optB88-vdW predicts that CaZn2Ga3 in P6/mmm, No. 191 (remark: doubtful: it includes the strain energy of another functional's geometry) has a ΔEf of -0.20 eV/atom.